Formula  System  Functional  Remark  Result
MoB in contact with 3C-SiC(001)  -  r2SCAN with HSE06 band edges  this method failed its lab check  n-type SBH 1.07 eV; p-type SBH 1.15 eV
trigonal PtSe2(0001) contact on monoclinic TiS3(10-1)  -  r2SCAN+rVV10 with HSE06 band edges  this method failed a lab check: a barrier's change between two metals on one substrate  n-type SBH 0.40 eV; p-type SBH 0.69 eV
ZrGe2 on 4H-SiC(0001)  -  r2SCAN with HSE06 band edges  this method failed its lab check  n-type SBH 1.10 eV; p-type SBH 2.04 eV
β-Ga2O3/β-AlIn0.25Ga0.75O3 heterostructure on β-AlIn0.25Ga0.75O3(010)  -  a dielectric-dependent hybrid + SOC  this method failed a lab check: barrier for holes  valence-band edge of β-Ga2O3 above that of β-AlIn0.25Ga0.75O3 0.061 eV
F-43m BeSe(110) on I-42d CuGaS2(110), fit 2  -  r2SCAN+rVV10 with HSE06 band edges  this method missed its lab check  valence-band edge of BeSe above that of CuGaS2 -0.50 eV; conduction-band edge of BeSe above that of CuGaS2 0.65 eV
SiGe (Ge content 71.875%)/SiGe (Ge content 25%) heterostructure on Si0.25Ge0.75(001)  -  HSE06 + SOC  -  conduction-band edge of Si0.75Ge0.25 above that of Si0.28125Ge0.71875 -0.467 eV; valence-band edge of Si0.28125Ge0.71875 above that of Si0.75Ge0.25 0.253 eV; calculated bandgap of Si0.28125Ge0.71875 0.917 eV; calculated bandgap of Si0.75Ge0.25 0.704 eV
tetragonal Sn(100)/bcc Li(110) interface  -  r2SCAN+rVV10  -  work of separation 1.61 J m⁻²; closest atomic contact across the interface 2.76 Å; ΔΦ (Sn relative to Li) 0.90 eV
orthorhombic FeAl6(001)/orthorhombic LaOS(111) interface  -  r2SCAN+rVV10  -  closest atomic contact across the interface 1.78 Å; dipole potential step across the interface 2.50 eV
cubic GaN(110) on a cubic La2Hf2O7(110) substrate  -  r2SCAN+rVV10 with HSE06 band edges  -  valence-band edge of GaN above that of La2Hf2O7 0.84 eV; conduction-band edge of GaN above that of La2Hf2O7 -2.06 eV
crystalline Ti3ZrN4–ZrO2 interface  -  DFT-r2SCAN  a learned potential made the glass  work function Φ of the detached electrode 2.639 eV; rigid work of separation 2.244 J m⁻²
orthorhombic NiSi(001)/orthorhombic Sr2Si(100) interface  -  r2SCAN+rVV10  this method failed a lab check: work of separation  work of separation 2.05 J m⁻²
Mo(110) in contact with Ta2O5(100)  -  r2SCAN+rVV10  this method failed a lab check: a work of adhesion's change between two substrates  work of separation 1.91 J m⁻²; W_adh (upper limit 2 × metal surface energy) 1.91 J m⁻²; Young's contact angle 116 degrees
P21/m PbTi3O7(001) on I41/amd HfSiO4(100)  -  r2SCAN+rVV10  -  work of separation 0.74 J m⁻²; closest atomic contact across the interface 2.03 Å; dipole potential step across the interface -1.65 eV
crystalline IrRu–ZrO2 interface, with 2 interfacial O atoms per nm²  -  r2SCAN with HSE06 band edges  a learned potential made the glass; doubtful  p-type SBH 2.968 eV
cubic MgTe2(110)/cubic InP(110) interface  -  r2SCAN+rVV10  -  work of separation 0.77 J m⁻²; closest atomic contact across the interface 2.49 Å; dipole potential step across the interface -0.12 eV
P63/mcm Zr5Si3(10-10) on P63/mmc WSe2(0001)  -  r2SCAN+rVV10  -  closest atomic contact across the interface 2.70 Å; dipole potential step across the interface -0.68 eV
GaAs/In0.5Ga0.5As0.1875P0.8125 heterostructure on GaAs(001)  -  HSE06 + SOC  -  conduction-band edge of In0.5Ga0.5As0.1875P0.8125 above that of GaAs 0.071 eV; valence-band edge of GaAs above that of In0.5Ga0.5As0.1875P0.8125 0.319 eV; calculated bandgap of GaAs 1.304 eV; calculated bandgap of In0.5Ga0.5As0.1875P0.8125 1.694 eV
LaSi in contact with 3C-SiC(110)  -  DFT-r2SCAN  -  γ_int 1.98 J m⁻²
ScPd in contact with InP(001)  -  DFT-r2SCAN  -  γ_int -0.32 J m⁻²
crystalline Ta3ScN4 on amorphous HfSiO4  -  DFT-r2SCAN  a learned potential made the glass; this method failed its lab check  Φm,eff 4.797 eV
substitutional Se on the Si site at the GaP/Si(001) interface  1.69·10¹⁴ at./cm²  DFT-HSE06  -  substitutional impurity energy in the bulk of the silicon, referenced to the principal interfacial site 0.17 eV; energy at the substitutional site in the second Si atomic layer relative to the main interface site 0.00 eV
orthorhombic Sr3GeO(100)/tetragonal BaTe2(112) interface  -  r2SCAN+rVV10  -  work of separation 1.17 J m⁻²; closest atomic contact across the interface 2.80 Å; dipole potential step across the interface -1.26 eV
monoclinic SrNb2O6(010) on a cubic ZnS(110) substrate  -  r2SCAN+rVV10 with HSE06 band edges  -  valence-band edge of SrNb2O6 above that of ZnS -1.85 eV; conduction-band edge of SrNb2O6 above that of ZnS -0.74 eV
Sr0.5Pb0.5HfO3/KTaO3 heterostructure on KNbO3(001)  -  a dielectric-dependent hybrid + SOC  this method failed a lab check: barrier for electrons  conduction-band edge of KTaO3 above that of Sr0.5Pb0.5HfO3 -1.091 eV